Task: estimate the r2SCAN+rVV10+SOC result for the neutral Cu_Sn defect (site 2 of 3) in Sn6CuAu3Ni2 (space group P-3m1) (relative to the pure elements, supercell of 36 atoms) (remark: doubtful: it includes the strain energy of another functional's geometry).
Answer: E_form 1.4 eV

Q: What does r2SCAN+D3(BJ) give for a neutral P vacancy in Sc2PAs (space group R-3m) (28-atom cell, from the pure elements)?
A: The E_form is 3.6 eV.

Q: What does SevenNet-l3i5 (machine-learned potential) give for the neutral O_i defect in HgNaCsF6 (space group P312) (relative to the pure elements, supercell of 27 atoms)?
A: The E_form is 1.3 eV.

Q: What does r²SCAN give for a neutral Zn-on-Ti antisite (site 2 of 2) in Ti3Pt2PdZnIn2 (space group Amm2) (27-atom cell, from the pure elements)?
A: The E_form is 1.1 eV.

Task: estimate the r²SCAN result for a neutral Ir vacancy in TiV2Ir (space group F-43m) (32-atom cell, from the pure elements) (remark: doubtful: the cells may be in different spin or electronic states, so their differences needn't come from the stated change).
Answer: E_form 3.9 eV

Task: estimate the OFR2 result for the neutral V_W defect (next to 4 Se and 2 Te) in W2Ta2Se7Te (space group Pm) (relative to the pure elements, supercell of 24 atoms) (remark: doubtful: it includes the strain energy of another functional's geometry).
Answer: E_form 2.4 eV

Task: estimate the r2SCAN+rVV10 result for the neutral H_i defect in ZnNi6Mn (space group P-6m2) (relative to the pure elements, supercell of 24 atoms).
Answer: E_form -0.1 eV

Q: What does r²SCAN give for the neutral V_In defect (4-fold site) in In5MgSe8 (space group I-4m2) (relative to the pure elements, supercell of 28 atoms)?
A: The E_form is 1.1 eV.

Q: What does HSE give for the neutral Ga_P defect (site 4 of 7) in Al2Ga5P7 (space group Cm) (relative to the pure elements, supercell of 42 atoms) (remark: doubtful: it includes the strain energy of another functional's geometry)?
A: The E_form is 3.5 eV.

Task: estimate the GGA-PBEsol result for the neutral As_In defect (site 2 of 5) in GaIn5As3Sb3 (space group Cm) (relative to the pure elements, supercell of 36 atoms) (remark: doubtful).
Answer: E_form 1.2 eV

Task: estimate the rVV10 result for the neutral V_Pt defect (site 1 of 4) in Pt4SSe5Te2 (space group P1) (relative to the pure elements, supercell of 24 atoms).
Answer: E_form 2.4 eV

Task: estimate the r2SCAN+SOC result for the neutral V_Sr defect in Cu2MgSr (space group P63/mmc) (relative to the pure elements, supercell of 32 atoms).
Answer: E_form 2.6 eV

Task: estimate the r2SCAN+SOC result for the neutral V_Sc defect (next to 4 Pt and 4 Ru) in PtRu2Sc3 (space group P-3m1) (relative to the pure elements, supercell of 36 atoms).
Answer: E_form 4.6 eV

Q: What does r²SCAN give for the neutral V_Ag defect in Ag2Au9Pd (space group P4/mmm) (relative to the pure elements, supercell of 24 atoms)?
A: The E_form is 0.7 eV.

Task: estimate the PET-MAD-S 1.6 (machine-learned potential) result for the neutral C_i defect in ZrHfCSb (space group P63mc) (relative to the pure elements, supercell of 32 atoms).
Answer: E_form 1.9 eV

Task: estimate the HSE result for the neutral V_Ag defect in AlAg2Pd2 (space group I4/mmm) (relative to the pure elements, supercell of 25 atoms) (remark: doubtful: it includes the strain energy of another functional's geometry).
Answer: E_form 0.9 eV

Task: estimate the GGA-PBEsol result for the neutral N_i defect in InAgMg14 (space group P4/mmm) (relative to the pure elements, supercell of 32 atoms).
Answer: E_form -1.4 eV

Q: What does GGA-PBEsol give for the neutral Cr_B defect in Cr3B2 (space group P4/mbm) (30-atom cell, B-rich growth conditions)?
A: The E_form is 5.0 eV.

Task: estimate the HSE result for the neutral V_Ag defect (site 3 of 5) in Sn3Ag5Au3Pd (space group P3m1) (relative to the pure elements, supercell of 48 atoms) (remark: doubtful: it includes the strain energy of another functional's geometry).
Answer: E_form 1.1 eV

Task: estimate the PET-OMat-S+D3(BJ) (machine-learned potential) result for the neutral Li_Br defect in PdLi2Br6 (space group P-31m) (relative to the pure elements, supercell of 27 atoms).
Answer: E_form -1.2 eV

Task: estimate the GAM result for a neutral Fe-on-S antisite in NaFeS2O8 (space group C2/m) (36-atom cell, from the pure elements) (remark: not the ground state; doubtful: it includes the strain energy of another functional's geometry).
Answer: E_form 4.5 eV

Q: What does DFT-LDA give for the neutral Ga_P defect (site 1 of 4) in Al2Ga5P4Sb3 (space group Cm) (relative to the pure elements, supercell of 42 atoms) (remark: doubtful: it includes the strain energy of another functional's geometry)?
A: The E_form is 1.9 eV.

Q: What does PET-OMAD-S (machine-learned potential) give for a neutral C vacancy (site 8 of 8) in W3Si5C8 (space group Pm) (64-atom cell, from the pure elements)?
A: The E_form is 1.0 eV.

Task: estimate the BEEF-vdW result for the neutral Ir_W defect in CoIrW2 (space group P4/mmm) (relative to the pure elements, supercell of 32 atoms).
Answer: E_form -0.1 eV

Task: estimate the r²SCAN result for the neutral Ru_Ga defect in Ga3Co2RuSc3 (space group P31m) (relative to the pure elements, supercell of 27 atoms).
Answer: E_form 1.3 eV

Q: What does GGA-PBEsol give for the neutral V_Pd defect in PdZr2Sb3 (space group P-4m2) (relative to the pure elements, supercell of 24 atoms)?
A: The E_form is 1.2 eV.

Task: estimate the GGA-PBEsol result for the neutral Nb_Ta defect (site 1 of 2) in Nb5Ta2HfN8 (space group P1) (relative to the pure elements, supercell of 32 atoms).
Answer: E_form -0.2 eV

Q: What does GGA-PBEsol give for the neutral Mo_W defect (next to 7 Mo and 1 W) in Mo13W3 (space group Amm2) (32-atom cell, Mo-rich growth conditions)?
A: The E_form is 0.0 eV.

Task: estimate the vdW-DF2 result for a neutral N interstitial in Ru2PtAl3 (space group Cmmm) (24-atom cell, from the pure elements) (remark: doubtful: it includes the strain energy of another functional's geometry).
Answer: E_form 2.3 eV

Q: What does r²SCAN give for the neutral V_Zn defect in Zn2Pd8P (space group P4/mmm) (relative to the pure elements, supercell of 44 atoms)?
A: The E_form is 2.7 eV.

Task: estimate the GGA-PBEsol result for the neutral Au_i defect in Au3Pt2Y3 (space group P31m) (relative to the pure elements, supercell of 24 atoms).
Answer: E_form -0.1 eV

Task: estimate the GGA-PBEsol result for the neutral V_Nb defect in NbTa2HfC4 (space group Pmm2) (relative to the pure elements, supercell of 32 atoms) (remark: doubtful).
Answer: E_form 5.2 eV